Simulation summary

1. Ru growth on Ru(10-11) by thermal ALD with EBBDRu followed by O2, doses: 10 Pa for 2 s then 100 Pa for 10 s, with 5 s purges, PhEt: ethylbenzene: a mean-field microkinetic model on rev-vdW-DF2 (worse than guessing on published processes) (remark: this model missed its lab check; the precursor already loosens a ligand as it lands; the model has no sink for the precursor's carbon, so any that stays limits growth; no sign that the precursor is stable; saturation is unsure, as dense layers rebuild the surface; rests on which adsorbates are assumed to crowd each other; the precursor may go on decomposing, so the real window may end far lower; the film may be impure; by-products leave only because the model's crowding weakens their binding) upper bound of the ALD temperature window, 50–400 °C scan 400 °C
2. thermal ALD cycle Pt(CH2CHCH2)2 / purge / HCOOH / purge for Pt on Pt(111), doses: 10 Pa for 2 s then 100 Pa for 10 s, with 5 s purges: a mean-field microkinetic model on r2SCAN+rVV10//rev-vdW-DF2 (worse than guessing on published processes) (remark: this model missed its lab check; the precursor already loosens a ligand as it lands; the model has no sink for the precursor's carbon, so any that stays limits growth; no sign that the precursor is stable; near this end, growth that counts as self-limited may still rise with the dose) upper bound of the ALD temperature window, 50–400 °C scan 400 °C
3. thermal ALD of Ir on Ir(211) from Ir(EtCp)(cod), then H2O, doses: 10 Pa for 2 s then 100 Pa for 10 s, with 5 s purges, cod: 1,5-cyclooctadiene: a mean-field microkinetic model on optB88-vdW//rev-vdW-DF2 (worse than guessing on published processes) (remark: this model missed its lab check; every site acts as a step edge in the model; the precursor already loosens a ligand as it lands; the model has no sink for the precursor's carbon, so any that stays limits growth; no sign that the precursor is stable; near this end, the cycles swing, perhaps falsely, and their mean is taken) upper bound of the ALD temperature window, 50–400 °C scan 400 °C
4. thermal ALD cycle Ni(CH2CHCH2)2 / purge / H2 / purge for Ni on Ni(111), doses: 10 Pa for 2 s then 100 Pa for 10 s, with 5 s purges: a mean-field microkinetic model on r2SCAN+rVV10//rev-vdW-DF2 (worse than guessing on published processes) (remark: this model missed its lab check; the model has no sink for the precursor's carbon, so any that stays limits growth; no sign that the precursor is stable) upper bound of the ALD temperature window, 50–400 °C scan 325 °C
5. Rh(η4-C4H6)Cp/purge/O3/purge sequence for thermal ALD of Rh on Rh(100), doses: 10 Pa for 2 s then 100 Pa for 10 s, with 5 s purges: a mean-field microkinetic model on optB88-vdW//rev-vdW-DF2 (worse than guessing on published processes) (remark: this model missed its lab check; the precursor already loosens a ligand as it lands; the model has no sink for the precursor's carbon, so any that stays limits growth; no sign that the precursor is stable; saturation is unsure, as dense layers rebuild the surface) upper bound of the ALD temperature window, 50–400 °C scan 400 °C
6. thermal ALD of MoSi2 on Mo/Si-terminated tetragonal MoSi2(110) from MoBr4, then Si3H8, doses: 10 Pa for 2 s then 100 Pa for 10 s, with 5 s purges: a mean-field microkinetic model on r2SCAN+rVV10//rev-vdW-DF2 (worse than guessing on published processes) (remark: this model missed its lab check; growth from the precursor alone may be false; near this end, the outcome rests on a by-product's vapour pressure, which is very unsure) upper bound of the ALD temperature window, 50–400 °C scan 400 °C